Calculations on the etch step (*O)2SiF(OH) + HF(g) + NH3(g) → (*O)2SiF2 + H2O(g) + NH3(g) (HF replacing OH, with NH3 as the proton's relay) on SiO2(0001) (α-quartz, 9.7 geminal SiOH/nm²) (computational cell spanning 1.44 nm² in the surface plane) with r2SCAN+rVV10 (remark: the saddle covers only a later part of the step; the saddle may be that of another motion) yield a zero-point energy correction to the TS energy with respect to the isolated reactants of 0.18 eV.
With HISS, we obtain for a Si vacancy near the interface of SiO2 on 4H-SiC(11-20) (site coordinated to 4 C in the 4H-SiC layer, at a distance of 3.8 Å from interface 2) (remark: one site in one model; one charge is only metastable; the same calculation in HSE06 missed its lab check) a -3/-4 trap level above the valence band edge of 4H-SiC of 3.87 eV.
Calculations on the reaction Ru(C6H6)(tmm)(g) + H2(g) → Ru(s) + C6H6(g) + 2 C2H4(g) (tmm: trimethylenemethane) with ωB97M(2) with measured sublimation enthalpies (remark: the same calculation in ωB97M-V missed its lab check) yield a 298 K reaction enthalpy of -0.62 eV.
With PBE0-D3(BJ)/SMD//B3LYP-D4, we obtain for the aqueous oxidation of the Ge-Si bond of GeH2(OH)-SiH3 (a cluster model of SiGe) by peracetic acid (3 further explicit waters, etchant at 1 mol/L, multistep oxidation) (remark: this method missed its lab check; the change with temperature is unreliable; ωB97M-V's barriers for Ge and SiGe are far above those from measured etch rates) a log10 of the reaction rate per bond in 1/s from the Eyring equation at 80 °C with 1 M etchant of 0.4.
Calculations on the gas-phase reaction Hf(CH3O)3Cp + Si(OH)2(OSiH3)2 → Hf(OSi(OH)(OSiH3)2)(CH3O)2Cp + CH3OH (second reactant: a molecular model of a geminal silanol; surface modeled: silica) with ωB97M-V//ωB97X-D3(BJ) (remark: not checked against measurements) yield a ΔrH(298 K) of -38.1 kJ mol⁻¹, a ΔrG(100 °C, 1 bar) of -17.7 kJ mol⁻¹, a ΔrG(200 °C, 1 bar) of -12.3 kJ mol⁻¹, a ΔrG(300 °C, 1 bar) of -7.0 kJ mol⁻¹ and a ΔrG(400 °C, 1 bar) of -1.6 kJ mol⁻¹.
With vdW-DF2, we obtain for AlH3(NMe3) adsorbed on bare RuAl(110) (molecular adsorption, coverage 1.00 nm⁻²) (remark: the same calculation in r2SCAN+rVV10 missed its lab check; partly dissociated, with a bond stretched by over 18%) an adsorbate binding energy Eb (more negative = stronger binding) of -2.44 eV.
With a collision-limit estimate on r2SCAN-D4//PBE0-D3(BJ), we obtain for the gas-phase reaction RhCp(CO)(PMe3) → RhCp(CO) + PMe3 (remark: not checked against measurements; the program warned about an electronic state; a ground state's spin is unsure) an upper-limit estimate of log10(k∞ / s⁻¹) at T = 200 °C of -9.7, an upper-limit estimate of log10(k∞ / s⁻¹) at T = 300 °C of -4.7 and an upper-limit estimate of log10(k∞ / s⁻¹) at T = 400 °C of -1.1.
With optB88-vdW//rev-vdW-DF2, we obtain for the reaction Rh(C2H4)2(acac)(g) + 43/2 O3(g) → Rh(s) + 7 CO2(g) + 2 CO(g) + 43/2 O2(g) + 15/2 H2O(g) (acac: acetylacetonate) (remark: this method missed its lab check, putting depositions too far uphill) an electronic energy of reaction of -72.07 eV, a thermodynamic driving force as ΔG of reaction at 200 °C, each gas at 1 bar of -82.66 eV, a thermodynamic driving force as ΔG of reaction at 300 °C, each gas at 1 bar of -84.90 eV and a thermodynamic driving force as ΔG of reaction at 400 °C, each gas at 1 bar of -87.09 eV.